DFT results

* CuNbO3 [R-3, No. 148]: DFT-r2SCAN (remark: elastically unstable) C11 238 GPa, C12 145 GPa, C13 64.7 GPa, C33 135 GPa, C44 -5.6 GPa, C14 10.5 GPa
* H4Np2S [R-3m, No. 166]: DFT-r2SCAN hole effective mass mh* in the (001) plane 11 m_0
* GeSn3Sr2Zn4 [P-4m2, No. 115]: DFT-r2SCAN DOS at EF 0.26 per eV per atom
* germanium(IV) oxide (GeO2) [Pna21, No. 33]: DFT-r2SCAN germanium electric field gradient (Vzz) -1.43 ×10²¹ V/m², η of the EFG at Ge 0.97, size of the Ge NMR quadrupolar coupling CQ 6.77 MHz, Ge NQR frequency ν_NQR (highest line) 1.04 MHz
* F5NbOTl2 [I4mm, No. 107]: r2SCAN+rVV10 calculated smallest same-k valence-to-conduction gap with SOC 4.06 eV
* Au3Ca4Pd [Pmm2, No. 25]: DFT-r2SCAN spectral width of the hyperbolic regime 0.00 eV, average interband contribution to Im(ε) in the 800–2500 nm range 21
* Ca7HfN6 [Ibam, No. 72]: DFT-r2SCAN average Ca Bader charge 1.41 e, average Hf Bader charge 2.10 e, average N Bader charge -2.00 e
* AsFO4Sn [Pnma, No. 62]: DFT-r2SCAN tin electric field gradient (Vzz) 18.9 ×10²¹ V/m², η of the EFG at Sn 0.21, arsenic electric field gradient (Vzz) 2.27 ×10²¹ V/m², η of the EFG at As 0.85, size of the As NMR quadrupolar coupling CQ 17.0 MHz, As NQR frequency ν_NQR (highest line) 9.49 MHz
* PbMn3(CO3)4 [R32]: r2SCAN+U electron effective mass for density of states calculations 4.4 m_0, conduction-band effective DOS at 300 K 2.3e+20 cm^-3, energy separation to the next conduction band of the same spin 0.00 eV, hole effective mass 4.9 m_0, valence-band density-of-states effective mass 5.6 m_0, effective density of states for holes at T = 300 K 3.3e+20 cm^-3
* AlInMg3 [Pnma, No. 62]: DFT-r2SCAN C11 81.3 GPa, C12 34.2 GPa, C13 33.6 GPa, C22 84.3 GPa, C23 32.0 GPa, C33 86.7 GPa
* Cl6CuTe [C2, No. 5]: r2SCAN+rVV10 absolute local spin moment on Cu including SOC 0.57 μ_B
* Pr3Sn [Pm-3m, No. 221]: DFT-r2SCAN tin electric field gradient (Vzz) 0.00 ×10²¹ V/m²
* Ca8SnZn2 [Imm2, No. 44]: DFT-r2SCAN minimum calcium–zinc bond distance d_min 3.09 Å, minimum calcium–tin bond distance d_min 3.15 Å
* Ca3S8Sr3Ti [R-3m, No. 166]: DFT-HSE06 calculated smallest valence-to-conduction band separation at the same k-point 2.56 eV, calculated energy gap including spin-orbit interaction 2.53 eV
* Ca3AgP [Pnma]: r2SCAN+rVV10 average volume per atom 27.4 Å³ per atom
* YAgSnTe3 [Cmcm]: r2SCAN+rVV10 number of electrons in occupied 5s states per Te atom 1.8, occupied Te 5s band center relative to the valence band maximum -11.12 eV, number of electrons in occupied 5p states per Te atom 4.5, occupied Te 5p band center relative to the valence band maximum -2.49 eV